Si_Al near the a-Al2O3/a-SiO2 interface, site in the amorphous Al2O3 film, 1.7 Å off interface 2, CN = 4 (O) | HSE (remark: one site in one model; shallow levels aren't counted; includes a wider rearrangement of the stack) | equilibrium charge state for EF = E_VBM of a-Al2O3 1 e | stable charge state at the CBM of amorphous Al2O3 -1 e